When PbGeSn4S4TeSe [Cm] is calculated with OFR2 (remark: doubtful: it includes the strain energy of another functional's geometry), the energy of mixing from Pb2Sn4S4TeSe and Ge2Sn4S4TeSe in the Cm structure is 7.998 meV/atom.
When Co2AgAl [#156] is calculated with EAM (force field), the lowest optical phonon at the zone centre (negative if imaginary) is 71.42 cm⁻¹.
When bismuth replacing gallium in Mn2CoGa [#216] (substitution level 1/8) is calculated with MACE-MPA-0 (machine-learned potential), the substitution energy is 2.37 eV.
We ran HSE06 on antimony replacing bismuth in SrAgBiSe3 [#11] (substitution level 1/4) and found that its substitution energy is 0.48 eV.
We ran HISS on SrMg2As2(10-11) surface [#164] (6.8 Å slab) (remark: doubtful: it includes the strain energy of another functional's geometry) and found that its surface energy is 0.54 J/m2.
When PdZn5 [#65] is calculated with N12 (remark: doubtful: it includes the strain energy of another functional's geometry), the energy of formation is -0.23 eV/atom.
When Ca2Ta2O7(110) surface [#12] (16.3 Å slab) is calculated with PBEsol, the electron affinity is 2.57 eV.
We ran PBEsol on MnFe2Ga3 [#65] and found that its density of states within about 0.4 eV of the Fermi level is 0.664 states/eV per atom and its largest spin moment on one atom is 2.579 μB.